Calculated properties

| crystal | symmetry | system | functional | remark | result |
|---|---|---|---|---|---|
| Al₆As₂PSb₃ | P31m | neutral missing As atom (v_As), periodic cell with 36 atoms | DFT (PBEsol) | doubtful | total spin magnetic moment of the cell 0.480 μB; maximum site-projected spin moment 0.015 μB |
| GeSi₃C₃Sn | P3m1 | neutral H in an interstitial position (Hᵢ), periodic cell with 32 atoms | DFT-LDA | - | near-Fermi-level density of states (DOS, window half-width ≈ 0.4 eV) 0.091 states/eV per atom |